Relaxed structures from a DFT study of WF6 adsorbed on GaAs(100)-(2×2), ending in As-S pairs

They can include metastable forms and reference structures, such as a clean host or a free molecule. Learned potentials proposed many of the starting structures, and made any amorphous part.

A slab (As36F6Ga32H4S4W), relaxed in r2SCAN+rVV10 with the first 36 atoms held:
83
Lattice="11.2952 0 0 0 11.2952 0 0 0 34" pbc="T T F"
H 3.928 4 5
H 10.191 4.471 5
H 9.575 9.648 5
H 4.544 10.119 5
As 6.583 0.917 6.046
As 1.889 1.906 6.046
As 0.935 6.565 6.046
As 7.536 7.554 6.046
As 3.643 3.648 6.442
As 10.476 4.823 6.442
As 9.291 9.296 6.442
As 4.828 10.471 6.442
Ga 2.82 0.202 7.57
Ga 5.652 2.622 7.57
Ga 0.201 2.829 7.589
Ga 2.623 5.642 7.589
Ga 8.467 5.849 7.57
Ga 0.004 8.27 7.57
Ga 5.848 8.477 7.589
Ga 8.271 11.29 7.589
As 9.883 1.412 8.9
As 7.059 4.236 8.859
As 4.236 7.059 8.9
As 1.412 9.883 8.859
As 4.236 1.412 9.121
As 9.883 7.059 9.121
As 1.412 4.236 9.159
As 7.059 9.883 9.159
Ga 0 0 10.432
Ga 5.648 0 10.432
Ga 2.824 2.824 10.432
Ga 8.471 2.824 10.432
Ga 0 5.648 10.432
Ga 5.648 5.648 10.432
Ga 2.824 8.471 10.432
Ga 8.471 8.471 10.432
As 1.456 1.359 11.845
As 7.016 1.465 11.845
As 4.302 4.178 11.843
As 9.818 4.294 11.843
As 7.105 7.006 11.845
As 1.366 7.113 11.845
As 9.949 9.825 11.843
As 4.17 9.941 11.842
Ga 8.495 0 13.085
Ga 11.271 2.824 13.085
Ga 2.846 5.648 13.084
Ga 5.625 8.471 13.084
Ga 5.665 2.837 13.426
Ga 8.46 5.639 13.429
Ga 0.012 8.48 13.429
Ga 2.806 11.281 13.425
As 9.883 1.411 14.426
As 1.411 4.236 14.392
As 4.236 7.059 14.424
As 7.06 9.883 14.391
As 4.236 1.411 14.902
As 7.064 4.237 14.944
As 9.883 7.059 14.917
As 1.408 9.881 14.944
Ga 2.593 2.935 16.046
Ga 5.878 11.183 16.046
Ga 11.181 0.232 16.078
Ga 8.585 2.59 16.078
Ga 0.234 5.528 16.057
Ga 5.536 5.879 16.073
Ga 2.936 8.24 16.073
Ga 8.236 8.589 16.056
S 10.441 3.682 17.226
S 3.698 4.766 17.214
S 4.773 9.351 17.215
S 9.326 10.435 17.224
As 7.675 0.78 17.577
As 0.797 2.042 17.577
As 2.052 6.412 17.572
As 6.421 7.706 17.571
F 8.93 6.281 18.572
F 10.915 7.901 18.65
F 11.065 5.653 19.956
W 9.89 7.067 19.95
F 8.716 8.481 19.951
F 8.841 6.197 21.178
F 10.873 7.888 21.264

A slab (As36F6Ga32H4S4W), relaxed in r2SCAN+rVV10 with the first 36 atoms held:
83
Lattice="11.2952 0 0 0 11.2952 0 0 0 34" pbc="T T F"
H 3.928 4 5
H 10.191 4.471 5
H 9.575 9.648 5
H 4.544 10.119 5
As 6.583 0.917 6.046
As 1.889 1.906 6.046
As 0.935 6.565 6.046
As 7.536 7.554 6.046
As 3.643 3.648 6.442
As 10.476 4.823 6.442
As 9.291 9.296 6.442
As 4.828 10.471 6.442
Ga 2.82 0.202 7.57
Ga 5.652 2.622 7.57
Ga 0.201 2.829 7.589
Ga 2.623 5.642 7.589
Ga 8.467 5.849 7.57
Ga 0.004 8.27 7.57
Ga 5.848 8.477 7.589
Ga 8.271 11.29 7.589
As 9.883 1.412 8.9
As 7.059 4.236 8.859
As 4.236 7.059 8.9
As 1.412 9.883 8.859
As 4.236 1.412 9.121
As 9.883 7.059 9.121
As 1.412 4.236 9.159
As 7.059 9.883 9.159
Ga 0 0 10.432
Ga 5.648 0 10.432
Ga 2.824 2.824 10.432
Ga 8.471 2.824 10.432
Ga 0 5.648 10.432
Ga 5.648 5.648 10.432
Ga 2.824 8.471 10.432
Ga 8.471 8.471 10.432
As 1.454 1.361 11.849
As 7.015 1.462 11.845
As 4.298 4.179 11.838
As 9.82 4.291 11.843
As 7.105 7.006 11.844
As 1.37 7.113 11.846
As 9.948 9.829 11.839
As 4.171 9.941 11.847
Ga 11.271 2.825 13.094
Ga 2.855 5.652 13.087
Ga 5.627 8.469 13.089
Ga 8.492 11.289 13.087
Ga 5.657 2.836 13.417
Ga 8.46 5.633 13.421
Ga 0.016 8.49 13.418
Ga 2.807 11.286 13.43
As 9.876 1.41 14.433
As 1.416 4.243 14.398
As 4.252 7.051 14.433
As 7.07 9.869 14.4
As 4.238 1.411 14.91
As 7.047 4.237 14.928
As 9.883 7.073 14.893
As 1.413 9.882 14.948
Ga 0.284 5.63 16.032
Ga 11.167 0.219 16.083
Ga 8.489 2.544 16.058
Ga 2.607 2.955 16.056
Ga 5.551 5.879 16.102
Ga 2.956 8.243 16.077
Ga 8.242 8.571 16.078
Ga 5.877 11.164 16.051
S 10.476 3.653 17.091
S 3.695 4.782 17.236
S 4.79 9.34 17.224
S 9.329 10.42 17.238
As 7.662 0.754 17.597
As 0.807 2.033 17.579
As 2.06 6.443 17.596
As 6.444 7.689 17.612
F 8.001 4.393 18.246
F 9.894 6.172 18.262
W 9.461 4.724 19.41
F 9.31 2.887 19.6
F 0.007 4.752 19.613
F 8.254 6.008 19.986
F 9.576 4.587 21.251

A slab (As36F6Ga32H4S4W), relaxed in r2SCAN+rVV10 with the first 36 atoms held:
83
Lattice="11.2952 0 0 0 11.2952 0 0 0 34" pbc="T T F"
H 3.928 4 5
H 10.191 4.471 5
H 9.575 9.648 5
H 4.544 10.119 5
As 6.583 0.917 6.046
As 1.889 1.906 6.046
As 0.935 6.565 6.046
As 7.536 7.554 6.046
As 3.643 3.648 6.442
As 10.476 4.823 6.442
As 9.291 9.296 6.442
As 4.828 10.471 6.442
Ga 2.82 0.202 7.57
Ga 5.652 2.622 7.57
Ga 0.201 2.829 7.589
Ga 2.623 5.642 7.589
Ga 8.467 5.849 7.57
Ga 0.004 8.27 7.57
Ga 5.848 8.477 7.589
Ga 8.271 11.29 7.589
As 9.883 1.412 8.9
As 7.059 4.236 8.859
As 4.236 7.059 8.9
As 1.412 9.883 8.859
As 4.236 1.412 9.121
As 9.883 7.059 9.121
As 1.412 4.236 9.159
As 7.059 9.883 9.159
Ga 0 0 10.432
Ga 5.648 0 10.432
Ga 2.824 2.824 10.432
Ga 8.471 2.824 10.432
Ga 0 5.648 10.432
Ga 5.648 5.648 10.432
Ga 2.824 8.471 10.432
Ga 8.471 8.471 10.432
As 1.458 1.359 11.845
As 7.014 1.465 11.845
As 4.302 4.178 11.843
As 9.818 4.293 11.842
As 7.103 7.007 11.845
As 1.368 7.112 11.845
As 9.949 9.826 11.842
As 4.17 9.942 11.843
Ga 8.494 0 13.084
Ga 11.273 2.823 13.084
Ga 2.848 5.648 13.085
Ga 5.624 8.471 13.085
Ga 5.66 2.832 13.429
Ga 8.454 5.634 13.426
Ga 0.018 8.485 13.426
Ga 2.812 11.287 13.429
As 9.883 1.412 14.423
As 1.413 4.236 14.391
As 4.236 7.059 14.426
As 7.058 9.884 14.391
As 4.236 1.412 14.917
As 7.056 4.234 14.944
As 9.883 7.059 14.902
As 1.416 9.885 14.944
Ga 0.231 5.536 16.046
Ga 8.241 8.583 16.046
Ga 11.184 0.232 16.073
Ga 8.584 2.593 16.073
Ga 2.589 2.942 16.056
Ga 5.534 5.88 16.078
Ga 2.938 8.238 16.078
Ga 5.882 11.177 16.057
S 10.421 3.704 17.215
S 3.678 4.788 17.225
S 4.794 9.33 17.225
S 9.346 10.415 17.214
As 7.699 0.765 17.571
As 0.773 2.059 17.572
As 2.027 6.428 17.577
As 6.444 7.69 17.577
F 3.268 0.626 18.592
F 5.252 2.25 18.629
F 5.425 0.014 19.951
W 4.247 1.425 19.951
F 3.071 2.837 19.956
F 3.217 0.562 21.199
F 5.246 2.257 21.244
